Simulation summary

1. MnP-type nickel monosilicide in #62, (001) face, 5.6-Å-thick slab: PBE surface energy γ 1.86 J/m²
2. GeSi3C3Sn in #156, (11-20) face, 6.8-Å-thick slab: PET-OMat-S (machine-learned potential) surface energy γ 0.93 J/m²
3. ZnSiSb2 in #160, (11-20) face, 4.3-Å-thick slab: PBE surface energy γ 0.33 J/m²
4. MnP-type palladium monosilicide, (001) face, 6.1-Å-thick slab: PBE (remark: doubtful: it includes the strain energy of another functional's geometry) surface energy γ 1.53 J/m²
5. Nb in Im-3m, (111) surface, 6.6 Å film: r2SCAN (remark: doubtful: it includes the strain energy of another functional's geometry) surface energy γ 2.58 J/m²; vs experimental value: Nb (Im-3m): mean surface energy = 2.1 J/m² (high temperature, near melting point)
6. hcp elemental magnesium, (0001) face, 10.3-Å-thick slab: PBE (remark: doubtful: it includes the strain energy of another functional's geometry) surface energy γ 0.51 J/m²; vs experimental value: Mg (P63/mmc): mean surface energy = 0.79 J/m²
7. RbTiPBr2 in #187, (11-20) face, 4.2-Å-thick slab: r2SCAN (remark: doubtful: it includes the strain energy of another functional's geometry) surface energy γ 0.19 J/m²
8. BeCdZnSe3 in P3m1, (11-20) surface, 5.9 Å film: PBEsol surface energy γ 0.35 J/m²
9. SrCu2Ge2 in #139, (100) face, 4.2-Å-thick slab: MACE-MPA-0 (machine-learned potential) surface energy γ 0.83 J/m²
10. TiP-type HfP in P63/mmc, (11-20) surface, 7.3 Å film: PET-OMat-S (machine-learned potential) surface energy γ 1.64 J/m²
11. hafnium(IV) silicate in #186, (10-10) face, 5.1-Å-thick slab: TPSS (remark: doubtful: it includes the strain energy of another functional's geometry) surface energy γ 0.43 J/m²
12. lanthanum scandium oxide in #194, (10-10) face, 9.7-Å-thick slab: MACE-MPA-0 (machine-learned potential) surface energy γ 0.67 J/m²
13. Sr2GaSbO6 in #87, (100) face, 11.0-Å-thick slab: PBEsol surface energy γ 1.24 J/m²
14. InGaAlAs3 in #44, (010) face, 6.2-Å-thick slab: LDA (remark: doubtful: it includes the strain energy of another functional's geometry) surface energy γ 0.82 J/m²
15. FeB-type titanium monosilicide, (010) face, 11.0-Å-thick slab: PET-OMat-S (machine-learned potential) surface energy γ 1.86 J/m²
16. zinc blende aluminum monophosphide, (110) face, 15.5-Å-thick slab: revPBE+D3(BJ) (remark: doubtful: it includes the strain energy of another functional's geometry) surface energy γ 1.32 J/m²
17. KScBr4 in #65, (010) face, 5.3-Å-thick slab: PBEsol surface energy γ 0.07 J/m²
18. rock salt muriate of potash in #225, (001) face, 15.6-Å-thick slab: LDA surface energy γ 0.20 J/m²; vs experimental value: surface energy = 0.11 J/m² (single crystal, (001) face, 298 K, in air, cleavage)
19. WMoC in #33, (010) face, 6.1-Å-thick slab: optB88-vdW (remark: doubtful: it includes the strain energy of another functional's geometry) surface energy γ 3.27 J/m²
20. ilmenite zinc tin trioxide, (0001) face, 14.3-Å-thick slab: SevenNet-0 (machine-learned potential) surface energy γ 0.32 J/m²
21. NbWB2 in #38, (010) face, 4.8-Å-thick slab: PBE (remark: doubtful: it includes the strain energy of another functional's geometry) surface energy γ 3.86 J/m²
22. rhombohedral Sb in R-3m, (11-20) surface, 4.3 Å film: PET-MAD-S 1.6 (machine-learned potential) surface energy γ 0.30 J/m²
23. niccolite (nickel monoarsenide), (11-20) face, 5.5-Å-thick slab: PBE surface energy γ 1.00 J/m²
24. cinnabar-type mercury(II) telluride, (10-10) face, 9.1-Å-thick slab: PBEsol surface energy γ 0.44 J/m²
25. B2AsSb in #160, (11-20) face, 8.9-Å-thick slab: r2SCAN (remark: doubtful: it includes the strain energy of another functional's geometry) surface energy γ 1.27 J/m²
26. CdZnNF in #156, (11-20) face, 5.1-Å-thick slab: PBE (remark: doubtful: it includes the strain energy of another functional's geometry) surface energy γ 0.60 J/m²
27. PdNiGe2 in #31, (100) face, 5.3-Å-thick slab: RPBE (remark: doubtful: it includes the strain energy of another functional's geometry) surface energy γ 0.96 J/m²
28. W2Mo in #65, (010) face, 9.5-Å-thick slab: EAM (force field) surface energy γ 2.68 J/m²
29. Ga3AlAs3Sb in #8, (010) face, 10.2-Å-thick slab: MACE-MPA-0 (machine-learned potential) surface energy γ 0.54 J/m²
30. AgAl in #141, (001) face, 10.5-Å-thick slab: PBE surface energy γ 0.93 J/m²
31. argentic oxide in #131, (101) face, 8.3-Å-thick slab: r2SCAN+D3(BJ) (remark: doubtful: it includes the strain energy of another functional's geometry) surface energy γ 0.76 J/m²
32. rock-salt ZrN in Fm-3m, (110) surface, 11.4 Å film: PW91 (remark: doubtful: it includes the strain energy of another functional's geometry) surface energy γ 2.57 J/m²